Calculated properties

Within harmonic transition-state theory on r²SCAN+rVV10//rev-vdW-DF2, the reaction Ta(CH3O)(NH3)* → Ta(CH3O)(NH2)* + H* on N-terminated ε-TaN(10-11) (remark: the same calculation in rev-vdW-DF2 missed its lab check on barriers) is found to have a base-10 logarithm of the forward reaction rate constant in s⁻¹ at 200 °C of 8.3, a base-10 logarithm of the forward reaction rate constant in s⁻¹ at 300 °C of 9.0, a base-10 logarithm of the forward reaction rate constant in s⁻¹ at 400 °C of 9.6 and a log10 of the backward rate constant in site⁻¹ s⁻¹ at 300 °C and unit coverages of -5.7.
Within DD-r²SCAN, Ir on Al's site in wurtzite AlN in P63mc (net spin 1 μB at charge +1 and 2 μB at charge 0) (remark: from an extrapolated curve; such barriers missed their lab check, and real ones can be far lower) is found to have an Eb,p (classical, CC diagram, q = 0 before capture) of 1.39 eV.
The ligand transfer O* + WOF4 → O-WOF3* + F*, which hands F to a top Hf atom (originally bonded to 6 O) on clean m-HfO2(-111) (periodic surface cell, 1.31 nm² in area) was studied in HSE06-D3(BJ)//r²SCAN+rVV10 (remark: not checked against measurements), where its ΔE_ads before reaction (negative if bound) equals -3.33 eV and its product energy with respect to the separated reactants equals -3.01 eV.
Ca incorporated on the Zr sublattice complexed with the F interstitial in monoclinic ZrO2 in P2_1/c, monoclinic (charge -3, atom: F with 2 Zr at 2.23 to 2.24 Å, 7 O at 2.38 to 2.75 Å and 1 Ca at 2.47 Å, part of the defect) was studied in r²SCAN ΔSCF (remark: such values missed their lab check, which had only other elements), where its F 1s core-level shift with respect to F_O in the +1 charge state equals -2.31 eV, its initial-state contribution to the F 1s core-level shift relative to substitutional F on the O site in charge state +1 equals -2.18 eV and its final-state relaxation contribution to the F 1s BE shift (reference: F on the O sublattice at charge +1) equals -0.13 eV.
Within r²SCAN with HSE06 band edges, Sr incorporated on the Zr sublattice in ordered Hf0.5Zr0.5O2 in P-1, triclinic (ordered alloy, under the most favorable growth conditions for the defect, Δμ_Sr = -5.72 eV and Δμ_Zr = -9.04 eV relative to the elemental phases) (remark: not checked against measurements) is found to have a ΔEf(q = 0) with the Fermi energy at the VBM of 4.54 eV, a ΔEf(q = -2) with the Fermi energy at the VBM of 6.81 eV and a defect formation energy at mid-gap of 1.43 eV.
Si–Si bond cleavage in the silicon cluster model SiH3-SiH3 by HF2⁻ in aqueous solution (2 additional H2O treated explicitly, etchant at 1 mol dm⁻³, associative route as a second alternative to the lowest found) was studied in r²SCAN-D4/SMD//B3LYP-D4 (remark: this method missed its lab check), where its largest free energy barrier at 25 °C measured from the reactants or any preceding minimum equals 104.2 kJ/mol.
Sn on Ga's site next to a vacancy of Ga in β-Ga2O3 in C2/m (charge 0, spin 1, on the Ga site with 4 O at a mean 1.84 Å and the Ga site with 4 O at a mean 1.84 Å, about C2h symmetry, nucleus: Ga with 4 O at 1.82 to 1.86 Å, 4.28 Å from the atom with the most spin, mean of 2 alike) was studied in HSE06 (remark: the isotropic part lacks core polarization), where its ⁶⁹Ga isotropic hyperfine coupling equals -2.10 MHz and its anisotropic part (A∥ − a_iso)/2 of the ⁶⁹Ga hyperfine interaction equals 0.13 MHz.
Within rev-vdW-DF2, the reaction NH3* → NH2* + H* on Mo(321) precovered with 1.2 C6H6 per nm² (1.67 nm² cell) (remark: this method missed its lab check on clean surfaces' barriers) is found to have a barrier height from the adsorbed reactant to the transition state of 0.61 eV and an ETS − E(separately adsorbed products) of 2.02 eV.
interstitial oxygen near the interface between SiO2 and Si(111) (2.8 Å into the Si from interface 1, bonded to 2 Si at charge 0) was studied in r2SCAN (remark: one site in one model; shallow levels aren't counted), where its thermodynamically stable charge state across the entire band gap of Si equals 0.00 e.
La_Ti in an amorphous HfO2/amorphous SiO2 stack between TiN(001) electrodes with 1.7 excess O per nm² (0.6 Å from the electrode's outer plane at interface 1 (with the amorphous HfO2), at a site bonded to 5 N + 1 O, 8.6×10¹³ per cm²) was studied in PBEsol (remark: one site in one model; not checked against measurements), where its E_form at the electrode EF vs. dhcp La and hcp Ti equals 2.77 eV.
Within optB88-vdW//rev-vdW-DF2, the reaction NiCp(NO)* → Ni(cyclo[CCHCHCHCH])(NO)* + H* on Ni-terminated δ-Ni2Si(100) (axes b < a < c) precovered with 15.3 Si per nm² (slab area 1.05 × 10⁻¹⁴ cm² per cell) (remark: the same calculation in rev-vdW-DF2 missed its lab check on clean surfaces' barriers; a lower path, on which other bonds change too, may exist) is found to have a barrier height from the adsorbed reactant to the transition state of 2.41 eV and a transition-state energy relative to the gas-phase reactant of -0.33 eV.
The etch step (*O)SiF3 + CF3(g) → *O• + SiF3(CF3)(g) (CF3• breaking the last Si-O back bond, from the Si side; once the site has reacted with 1 HF) on amorphous SiO2 with 4.1×10¹⁴ F atoms/cm² (starting geometry around one Si atom: Si-F bonds of 1.56, 1.56 and 1.57 Å, Si-O bond of 1.60 Å, in a cell of 1.45 nm²) was studied in HSE06-D3(BJ)//r²SCAN+rVV10 (remark: this method missed its lab check on barriers; one patch of a glass that a learned potential made; one site of one small amorphous model; semilocal DFT tends to lower or remove radicals' barriers; the surface is metastable, as it has a lower form), where its E(TS) − E(adsorbed state) equals 2.95 eV, its ETS relative to the separated reactants equals 2.70 eV, its reverse barrier from the adsorbed products equals 0.28 eV and its overall barrier including desorption (largest rise from any state to a later one) equals 2.95 eV.
B incorporated on the Ga sublattice complexed with the Li interstitial in wurtzite GaN in P6_3mc, hexagonal (charge +1, atom: N with 1 B at 1.68 Å, 3 Ga at 2.01 to 2.05 Å and 1 Li at 2.29 Å, 1.7 Å from the defect) was studied in PBEsol ΔSCF on r²SCAN geometries (remark: such values missed their lab check), where its N 1s BE shift vs. pristine crystal equals 0.68 eV.
Within r²SCAN+rVV10, the reaction Hf-O + H2 → Hf-H + H-O of one molecule with one Hf-O bond in amorphous phase of HfAl2O5 (representative Hf–O bond of 2.11 Å, attacked Hf 7-coordinated by O, leaving O bonded to 2 Al and 1 Hf at 100° and 101° to the bond, transition state) (remark: a learned potential made the glass; other bonds change too; the attacked bond doesn't fully break) is found to have a QTAIM charge of the attacked Hf center of 2.60 e, an atoms-in-molecules (AIM) net charge of the leaving oxygen of -1.48 e, a Bader charge q of the attacking H from the incoming molecule of -0.44 e and a net Bader charge on the transferring H of 0.34 e.
Within LAK on r²SCAN geometries, an O atom (bonded to 1 Ga and 2 Zn; 3.78 Å from the defect) at interstitial H (charge +1; as a hydroxyl; nearest metals Zn at 2.2 Å, Zn at 2.5 Å, Ga at 2.7 Å, Zn at 2.7 Å and Ga at 2.8 Å) in amorphous oxide of Ga and Zn in the atomic ratio 1:1 (remark: such values missed their lab check; a learned potential made the glass; includes a lasting rearrangement of the glass; the sign means little, as η is near 1) is found to have a ¹⁷O C_Q of -4.58 MHz.
Pt(111) with adsorbed CCHCHCHO was studied in RPBE//rev-vdW-DF2 (remark: the same calculation in rev-vdW-DF2 missed its lab check), where its formation energy (gas-phase references: CH4, H2O, H2) equals 6.54 eV.
Within r²SCAN+rVV10, one F atom on free-standing graphene with a trivacancy (position: landing site) is found to have a guest harmonic frequency ω (highest mode, sheet held rigid) of 767 cm-1, a guest harmonic frequency ω (mode 2 in descending order, sheet held rigid) of 375 cm-1 and a harmonic wavenumber ν̃ of the 3rd highest guest mode (rigid sheet) of 191 cm-1.
Within r²SCAN+rVV10 with HSE06 band edges, O incorporated on the Se sublattice in ordered GeSe0.25S0.75 in P-1, triclinic (ordered alloy, under the most favorable growth conditions for the defect, Δμ_O = -2.85 eV and Δμ_Se = -0.48 eV relative to the elemental phases) (remark: not checked against measurements) is found to have a ΔEf(q = 0) with the Fermi energy at the VBM of 0.94 eV, a ΔEf(q = -2) with the Fermi energy at the VBM of 4.07 eV and a defect formation energy at mid-gap of 0.94 eV.
Within HSE06 (relaxed in HSE06), one H sitting in an O vacancy of amorphous In-La oxide having In:La = 5:1 (remark: a learned potential made the glass; not checked against measurements) is found to have a spread (1σ) over sites in the reaction energy per H of H2 gas filling the vacancy, with charge 0 empty and +1 filled and the Fermi energy at the CBM of 0.30 eV and a spread (1σ) over sites in the reaction energy per H of H2 gas filling the vacancy, with charge +2 empty and +1 filled and the Fermi energy at the CBM of 0.15 eV.
heavily beryllium-doped AlP (F-43m, 1.5×10²¹ dopant atoms/cm³ on 6.25% of the aluminum sites) (neutral dopants in a periodic supercell, undoped r2SCAN lattice parameters, without SOC) was studied in TASK on r²SCAN geometries (remark: the same calculation in HSE06 missed its lab check), where its hole optical effective mass equals 0.646 mₑ and its unscreened plasma energy ħω_p equals 1.80 eV.
Within r2SCAN, an O atom (bonded to 2 In and 1 Ga; 2.74 Å from the defect) at interstitial H (charge -1; as a hydroxyl; nearest metals In at 2.5 Å, In at 2.5 Å, Ga at 2.5 Å, Ga at 2.6 Å and In at 2.6 Å) in amorphous oxide of In and Ga in the atomic ratio 1:2 (remark: not checked against measurements; a learned potential made the glass; metals trap two of the electrons, and in HSE06 such forms are almost never as stable as charge +1; without the cell's charged background, about 0.2 eV higher per unit of positive charge; with the core hole its sign may differ) is found to have a ΔEB(O 1s, initial state) with respect to the pristine-film O average of -0.28 eV and a change in the atom's initial-state O 1s binding energy on introducing the defect of -0.30 eV.
Within HSE06 ΔSCF on r²SCAN+rVV10 geometries, an F atom (in C4F6; bonded to C; F-C 1.34 Å; one of 3 alike) of reacted hexafluorobutadiene (rearranged) on clean anatase TiO2(101) surface (surface concentration Γ = 0.86 nm⁻²) (remark: its lab check passed, but had no case like this; other products may be lower) is found to have a F 1s core-level binding energy (CLBE, from the surface's pre-adsorption vacuum level, aligned to one measured peak) of 693.55 eV.
An O atom (bonded to 3 Ga and 1 Zn at 1.85 to 2.19 Å) in amorphous oxide of Ga and Zn in the atomic ratio 5:1 (defect-free, melt-quenched sample 8) was studied in r²SCAN with semicore states (remark: such values missed their lab check; a learned potential made the glass; the sign means little, as η is near 1), where its ¹⁷O C_Q equals 1.88 MHz.
interstitial Co in amorphous Na2Si2O5 (in charge state +2, EF = (E_VBM + E_CBM)/2, averaged over the most favourable site per cell) was studied in DD-PBE0 on r²SCAN geometries (remark: not checked against measurements; a learned potential made the glass), where its insertion energy relative to an isolated Co atom equals -4.18 eV.
a 4-atom Pd cluster on Al(111) (unreacted with the surface) was studied in PBEsol (remark: the same calculation in r2SCAN+rVV10 missed its lab check; a larger cell may hold a lower, longer shape; rests on an intact structure that is metastable against reacting with the surface), where its ΔE(upright or heaped − flat-lying) equals 1.81 eV.
the elementary step RuO(CHD)* → RuO* + CHD* over Ru(0001) (chd: 1,3-cyclohexadiene) was studied in r²SCAN+rVV10//rev-vdW-DF2 (remark: the same calculation in rev-vdW-DF2 missed its lab check; an adsorbate's ring lies on the surface, and has nearly left its metal; the barrier may be too low, as DFT didn't follow the whole path), where its barrier height from the adsorbed reactant to the transition state equals 0.92 eV.
Cl migration by the interstitial mechanism in zinc-blende ZnS in F-43m (path: the lowest for long-range travel, charge +1) was studied in r2SCAN (remark: a rival form or path lies close; not checked against measurements), where its migration volume (positive if pressure raises the barrier) equals -1.0 Å3, its biaxial strain sensitivity of the activation energy for migration, (001) plane, tension positive, signed minimum over orientations equals -27 meV/%, its strain derivative of the migration barrier for biaxial strain in the (001) plane (tensile positive), maximum over orientations equals 65 meV/%, its lowest (signed) strain coefficient of the migration energy among orientations, under uniaxial tension along [110] equals -14 meV/% and its maximum strain derivative of the migration barrier over orientations, uniaxial stress along [110] (tensile strain positive) equals 36 meV/%.
Within HSE06-D3(BJ)//r²SCAN+rVV10, the reaction OH* + H2S → SH* + H2O (surface group's replacement) on hydroxylated bixbyite In2O3(111), with 3.4 bridging OH per nm² (1.78 nm² cell) (remark: not checked against measurements; the product isn't quite the equation's) is found to have an energy of the separated products relative to the separated reactants of -0.80 eV, a pre-desorption reaction energy, from separated reactants to adsorbed products of -1.20 eV and an energy of desorption of the gaseous product of 0.40 eV.
Within harmonic transition-state theory on RPBE//rev-vdW-DF2, the reaction Co(iPr-dad)2* → Co(CH3CH(CH3)NCHCNCH(CH3)CH3)(iPr-dad)* + H* on Si-terminated CoSi2(111) precovered with 6.1 Co per nm² (1.49 nm² cell, iPr-dad: 1,4-diisopropyl-1,4-diazabutadiene) (remark: may be too fast, as any rise to the separated fragments isn't counted; the reactant is unbound in this method, so this means little) is found to have a base-10 logarithm of the forward reaction rate constant in s⁻¹ at 200 °C of 11.5, a base-10 logarithm of the forward reaction rate constant in s⁻¹ at 300 °C of 11.8 and a base-10 logarithm of the forward reaction rate constant in s⁻¹ at 400 °C of 12.1.
Within RPBE//rev-vdW-DF2, the reaction H2O* → OH* + H* on Rh(111) precovered with 3.0 CH2CHCH2 per nm² (1.01 nm² cell) (remark: it binds differently on the clean surface) is found to have a change in transition-state energy from the clean surface, with both energies relative to the gas of 0.22 eV.
the wet step in which aqueous HF2⁻ breaks the Sn-O bond of Sn(CH3)2(OH)-OSn(OH)2CH3 (tin-oxo resist cluster model) (with 3 extra explicit water molecules and 1 M etchant, route where the new group first attaches to the metal) was studied in ωB97M-V/SMD//B3LYP-D4 (remark: this method missed its lab check; includes the metal's uptake of water; the metal may hold too few waters; forms with a further bridge, which can be much lower, were left out), where its ΔG(separated reactants → product complex) at 25 °C equals -30.8 kJ/mol.
One impact of a neutral 75 eV Ar atom on reconstructed β-Si3N4(0001) without any termination (incident along the normal, aimed at a point 0.1 Å from the highest Si atom, on a line that passes 0.10 Å from Si 0.6 Å below the top and 1.66 Å from N at the top, slab at 0 K, at the moment of the greatest force on the projectile) was studied in r²SCAN molecular dynamics (remark: the slab is thin for this impact; one trajectory, not a mean), where its depth of the projectile relative to the highest host atom (positive below, negative above) equals -0.47 angstrom.